Computed values

With PBEsol ΔSCF on r2SCAN geometries, we obtain for Mo incorporated on the Ga sublattice (MoGa) in monoclinic Ga2O3 (charge +3, on the Ga site with 4 O at 1.84 to 1.87 Å, atom: Ga with 6 O at 1.88 to 2.34 Å, 3.6 Å from the defect) (remark: such values missed their lab check, which had only other elements) a Ga 2p binding energy shift with respect to the corresponding site in the pristine bulk of 1.08 eV and a Ga 2p BE shift referenced to the mean over Ga sites in the pristine host of 1.01 eV. Calculations on a Ga atom (neighbours O at 1.84, 1.85 and 1.89 Å; H at 1.58 Å; nearest metal Zn at 3.01 Å; 1.58 Å from the defect) at an O vacancy holding one H (charge -1; as H on metal; the missing O was bonded to 2 In and 1 Ga; nearest metals Ga at 2.0 Å, In at 2.6 Å, In at 2.9 Å, Ga at 2.9 Å and Zn at 3.3 Å) in low-density a-InGaZnO4 (ρ = 5.53 g/cm³) with LAK ΔSCF on r2SCAN geometries (remark: not checked against measurements; a learned potential made the glass; metals trap two of the electrons, and in HSE06 such forms are almost never as stable as charge +1; without the cell's charged background, about 0.2 eV higher per unit of positive charge) yield a ΔBE(Ga 2p) relative to the Ga mean in the defect-free film of -0.31 eV. Calculations on a Ga atom (bonded to 4 N at 1.94 to 1.96 Å; 6.2 Å into the GaN from the interface at the Ga face (0001) of GaN) in a stack of pseudomorphic Al0.5Ga0.5N/GaN(0001) with r2SCAN ΔSCF on HSE06 geometries (remark: atoms' shifts narrowly missed their lab check; one small model of the interface; the alloy is an ordered stand-in) yield a ΔBE(Ga 2p) vs. the GaN interior mean of 0.00 eV. With HSE06 ΔSCF on r2SCAN geometries, we obtain for a Ga atom (neighbours O at 1.80, 1.82, 1.85 and 1.93 Å; nearest metal In at 2.97 Å) in amorphous indium gallium zinc oxide with an atomic ratio of In:Ga:Zn = 2:2:1 (defect-free quenched configuration #1) (remark: not checked against measurements; a learned potential made the glass) a ΔBE(Ga 2p) relative to the Ga mean in the defect-free film of -0.01 eV. Calculations on a Ga atom (neighbours O at 1.84, 1.90 and 1.91 Å; H at 1.53 Å; nearest metal Ga at 2.87 Å; 1.53 Å from the defect) at an O vacancy holding one H (charge -1; as H on metal; the missing O was bonded to 1 In, 2 Ga and 1 Zn; nearest metals Zn at 1.5 Å, Ga at 1.8 Å, Ga at 2.1 Å, Zn at 2.6 Å and In at 3.6 Å) in amorphous indium gallium zinc oxide with an atomic ratio of In:Ga:Zn = 2:3:1 with HSE06 ΔSCF on r2SCAN geometries (remark: not checked against measurements; a learned potential made the glass; metals trap two of the electrons, and in HSE06 such forms are almost never as stable as charge +1; without the cell's charged background, about 0.2 eV higher per unit of positive charge) yield a ΔBE(Ga 2p) relative to the Ga mean in the defect-free film of -0.05 eV. Calculations on the N vacancy (VN) in wurtzite GaN [P63mc] (charge +1, atom: Ga with 3 N at 1.93 to 1.94 Å, 1.9 Å from the defect) with HSE06 ΔSCF on r2SCAN geometries (remark: such values missed their lab check, which had only other elements) yield a Ga 2p BE shift vs. pristine crystal of 0.69 eV. With HSE06 ΔSCF on r2SCAN geometries, we obtain for a metal with a share of the trapped electrons at an O vacancy holding one H (charge -1; with two electrons trapped on metals) in amorphous In-Ga-Zn oxide (In:Ga:Zn = 3:1:1) (remark: not checked against measurements; a learned potential made the glass; without the cell's charged background, about 0.2 eV higher per unit of positive charge; most sites may ionize in a larger cell; some sites include a lasting rearrangement of the glass; most sites are probably less stable than at charge +1) a mean Ga 2p core-level binding-energy shift over 5 Ga sites (relative to the Ga mean in the defect-free film) of -0.45 eV, a Ga 2p CLS (min. of 5 Ga sites, site BE minus average Ga BE in the defect-free film) of -0.90 eV, a XPS binding-energy shift of Ga 2p from the gallium average in the defect-free film (highest value among 5 sites where the probed atom is Ga) of -0.06 eV, a mean In 3d core-level binding-energy shift over 10 In sites (relative to the In mean in the defect-free film) of -0.52 eV, an In 3d CLS (min. of 10 In sites, site BE minus average In BE in the defect-free film) of -1.07 eV and a XPS binding-energy shift of In 3d from the indium average in the defect-free film (highest value among 10 sites where the probed atom is In) of -0.13 eV. With r2SCAN ΔSCF, we obtain for a Ga atom (neighbours O at 1.83, 1.85 and 1.86 Å; H at 1.60 Å; nearest metal Ga at 3.10 Å; 1.6 Å from the defect) at an O vacancy holding one H (charge +1; as H on metal; the missing O was bonded to 2 In and 1 Ga; nearest metals Ga at 1.8 Å, In at 2.2 Å, In at 2.4 Å, Ga at 3.4 Å and Zn at 3.5 Å) in amorphous indium gallium zinc oxide with an atomic ratio of In:Ga:Zn = 3:1:2 (remark: not checked against measurements; a learned potential made the glass; without the cell's charged background, about 0.2 eV higher per unit of positive charge) a ΔBE(Ga 2p) relative to the Ga mean in the defect-free film of 0.47 eV. Calculations on a Ga atom (bonded to 4 N at 1.94 to 1.95 Å; 5.9 Å into the GaN from the interface at the Ga face (0001) of GaN) in a stack of Si3N4/GaN structure with polar interfaces with r2SCAN ΔSCF on HSE06 geometries (remark: atoms' shifts narrowly missed their lab check; one small model of the interface) yield a ΔBE(Ga 2p) vs. the GaN interior mean of -0.01 eV. With r2SCAN ΔSCF, we obtain for a pair made of F incorporated on the O sublattice and Ga incorporated on the Al sublattice (FO–GaAl) in α-Al2O3 [R-3c] (charge -1, atom: Ga with 5 O at 2.02 to 2.49 Å and 1 F at 2.31 Å, part of the defect) (remark: such values missed their lab check, which had only other elements) a ΔE_B(Ga 2p) relative to Ga_Al (q = 0) of -2.44 eV, an initial-state component of the Ga 2p XPS chemical shift, referenced to gallium substituting for aluminum in the 0 charge state of -2.05 eV and a Ga 2p XPS shift due to final-state effects (referenced to gallium substituting for aluminum in the 0 charge state) of -0.39 eV. With r2SCAN ΔSCF, we obtain for a Ga atom (with a share of the trapped electrons; neighbours O at 1.82, 1.90 and 1.95 Å; nearest metal In at 2.71 Å; 1.67 Å from the defect) at an O vacancy (charge 0; the missing O was bonded to 1 In and 2 Ga; nearest metals In at 1.5 Å, Ga at 1.7 Å, Ga at 2.8 Å, Zn at 3.2 Å and Zn at 3.3 Å) in amorphous indium gallium zinc oxide with an atomic ratio of In:Ga:Zn = 2:1:1 (remark: not checked against measurements; a learned potential made the glass) a ΔBE(Ga 2p) relative to the Ga mean in the defect-free film of -0.32 eV. With LAK ΔSCF on r2SCAN geometries, we obtain for a Ga atom (neighbours O at 1.82, 1.82, 1.89 and 1.89 Å; nearest metal In at 3.04 Å) in amorphous In-Ga-Zn oxide (In:Ga:Zn = 10:1:1) (defect-free, quenched sample 1) (remark: not checked against measurements; a learned potential made the glass) a ΔBE(Ga 2p) relative to the Ga mean in the defect-free film of 0.43 eV. With r2SCAN ΔSCF, we obtain for a Ga atom (with a share of the trapped electrons; neighbours O at 1.86, 1.87 and 2.01 Å; nearest metal Ga at 2.38 Å; 4.33 Å from the defect) at an O vacancy holding one H (charge -1; as H on metal; the missing O was bonded to 3 Ga; nearest metals Ga at 1.8 Å, Ga at 1.9 Å, Ga at 2.3 Å, Zn at 3.1 Å and Zn at 3.2 Å) in amorphous Ga-Zn oxide (Ga:Zn = 1:1) (remark: not checked against measurements; a learned potential made the glass; metals trap two of the electrons, and in HSE06 such forms are almost never as stable as charge +1; without the cell's charged background, about 0.2 eV higher per unit of positive charge) a ΔBE(Ga 2p) relative to the Ga mean in the defect-free film of -0.34 eV. With HSE06 ΔSCF on r2SCAN geometries, we obtain for the metal atom (of those within 4 Å) whose 1s level changes most at interstitial H (charge +1) in amorphous indium gallium zinc oxide with an atomic ratio of In:Ga:Zn = 1:2:1 (remark: not checked against measurements; a learned potential made the glass; without the cell's charged background, about 0.2 eV higher per unit of positive charge; some sites include a lasting rearrangement of the glass) a mean Ga 2p core-level binding-energy shift over 5 Ga sites (relative to the Ga mean in the defect-free film) of 0.14 eV, a Ga 2p CLS (min. of 5 Ga sites, site BE minus average Ga BE in the defect-free film) of -0.25 eV, a XPS binding-energy shift of Ga 2p from the gallium average in the defect-free film (highest value among 5 sites where the probed atom is Ga) of 0.86 eV, a mean In 3d core-level binding-energy shift over 5 In sites (relative to the In mean in the defect-free film) of 0.24 eV, an In 3d CLS (min. of 5 In sites, site BE minus average In BE in the defect-free film) of 0.02 eV and a XPS binding-energy shift of In 3d from the indium average in the defect-free film (highest value among 5 sites where the probed atom is In) of 0.43 eV. Calculations on a Ga atom (bonded to 5 O at 1.89 to 2.03 Å; 0.2 Å into the amorphous InGa3Zn2O8 from the interface) in a stack of amorphous HfO2 on amorphous InGa3Zn2O8 with PBEsol ΔSCF on HSE06 geometries (remark: atoms' shifts narrowly missed their lab check; one small model of the interface) yield a Ga 2p core-level shift with respect to the mean binding energy in the a-InGa3Zn2O8 interior of -0.05 eV, an initial-state Ga 2p core-level shift with respect to the average line position inside the a-InGa3Zn2O8 of -0.04 eV and a final-state term of ΔE_B(Ga 2p) relative to the mean line inside the a-InGa3Zn2O8 of -0.01 eV. Calculations on a Ga atom (neighbours O at 1.81, 1.88 and 1.96 Å; H at 1.57 Å; nearest metal Zn at 2.79 Å; 1.57 Å from the defect) at an O vacancy holding two H (charge 0; as two H on metals; the missing O was bonded to 1 In, 1 Ga and 2 Zn; nearest metals In at 1.9 Å, Zn at 2.4 Å, Zn at 2.4 Å, Ga at 2.7 Å and Zn at 3.4 Å) in amorphous In-Ga-Zn oxide (In:Ga:Zn = 1:1:2) with r2SCAN ΔSCF (remark: not checked against measurements; a learned potential made the glass; includes a lasting rearrangement of the glass) yield a ΔBE(Ga 2p) relative to the Ga mean in the defect-free film of 0.05 eV. With r2SCAN ΔSCF on HSE06 geometries, we obtain for a Ga atom (bonded to 4 N at 1.94 to 1.97 Å; 4.9 Å from the defect's centre; 5.9 Å into the GaN from the interface at the Ga face (0001) of GaN) at interstitial H (charge -1; 5.2 Å into the GaN from the interface at the Ga face (0001) of GaN) in a stack of SiO2/GaN structure with polar interfaces (remark: atoms' shifts narrowly missed their lab check; one small model of the interface) a Ga 2p binding energy shift referenced to the average in the interior of defect-free GaN of -0.31 eV. Calculations on a Ga atom (neighbours O at 1.87, 1.97, 2.03 and 2.10 Å; H at 1.55 Å; nearest metal Ga at 2.78 Å; 1.55 Å from the defect) at interstitial H (charge -1; as H on metal; nearest metals Ga at 1.5 Å, Ga at 2.2 Å, Ga at 2.8 Å, Ga at 3.1 Å and Ga at 3.7 Å) in non-crystalline In-Ga oxide of metal composition In:Ga = 1:2 with r2SCAN ΔSCF (remark: not checked against measurements; a learned potential made the glass; usually not the lowest form at this charge; includes a lasting rearrangement of the glass; without the cell's charged background, about 0.2 eV higher per unit of positive charge) yield a ΔBE(Ga 2p) relative to the Ga mean in the defect-free film of -0.53 eV. Calculations on a Ga atom (neighbours O at 1.87, 1.88, 1.90 and 1.98 Å; nearest metal Zn at 3.05 Å) in amorphous indium gallium zinc oxide with an atomic ratio of In:Ga:Zn = 4:1:1 (defect-free quenched configuration #1) with LAK ΔSCF on r2SCAN geometries (remark: not checked against measurements; a learned potential made the glass) yield a ΔBE(Ga 2p) relative to the Ga mean in the defect-free film of 0.36 eV. Calculations on a Ga atom (with a share of the trapped electrons; neighbours O at 1.85, 1.85 and 1.97 Å; nearest metal Ga at 2.51 Å; 1.62 Å from the defect) at an O vacancy (charge 0; the missing O was bonded to 3 Ga; nearest metals Ga at 1.4 Å, Ga at 1.6 Å, Ga at 2.1 Å, Ga at 2.8 Å and Ga at 3.4 Å) in amorphous indium gallium zinc oxide with an atomic ratio of In:Ga:Zn = 1:4:1 with r2SCAN ΔSCF (remark: not checked against measurements; a learned potential made the glass) yield a ΔBE(Ga 2p) relative to the Ga mean in the defect-free film of -0.94 eV. Calculations on an interstitial H atom (H_i) in CuAu-I ordered InGaAs2 (In and Ga in alternate (001) planes (the real alloy is mostly random), charge +1, atom: Ga with 3 As at 2.41 to 2.43 Å, 2.0 Å from the defect) with r2SCAN ΔSCF (remark: such values missed their lab check, which had only other elements; one k-point can split like atoms by about 0.3 eV) yield a Ga 2p BE shift vs. pristine crystal of 0.69 eV, a Ga 2p BE shift due to initial-state effects, relative to the perfect lattice of 0.72 eV and a final-state contribution to the Ga 2p core-level shift relative to the perfect crystal of -0.03 eV. Calculations on a Ga atom (bonded to 4 O at 1.82 to 1.89 Å; 4.6 Å into the β-Ga2O3 from the interface) in a stack of amorphous SiO2 film on a β-Ga2O3(001) substrate with r2SCAN ΔSCF on HSE06 geometries (remark: atoms' shifts narrowly missed their lab check; one small model of the interface) yield a Ga 2p core-level shift (CLS) referenced to the mean binding energy within the β-phase Ga2O3 of 0.26 eV. With HSE06 ΔSCF on r2SCAN geometries, we obtain for a Ga atom (with a share of the trapped electrons; neighbours O at 1.86, 1.89 and 1.94 Å; nearest metal In at 2.69 Å; 1.48 Å from the defect) at an O vacancy holding one H (charge -1; as H on metal; the missing O was bonded to 1 In, 1 Ga and 2 Zn; nearest metals Ga at 1.5 Å, In at 1.9 Å, Zn at 2.2 Å, In at 3.0 Å and In at 3.6 Å) in amorphous indium gallium zinc oxide with an atomic ratio of In:Ga:Zn = 2:1:2 (remark: not checked against measurements; a learned potential made the glass; metals trap two of the electrons, and in HSE06 such forms are almost never as stable as charge +1; without the cell's charged background, about 0.2 eV higher per unit of positive charge) a ΔBE(Ga 2p) relative to the Ga mean in the defect-free film of -0.50 eV. With HSE06 ΔSCF, we obtain for a Ga atom (bonded to 4 O at 1.81 to 1.90 Å; 4.0 Å into the amorphous InGaZnO4 from the interface) in a stack of amorphous InGaZnO4 capped with amorphous Al2O3 (remark: atoms' shifts narrowly missed their lab check; one small model of the interface) a Ga 2p core-level shift with respect to the mean binding energy in the a-InGaZnO4 interior of 0.21 eV.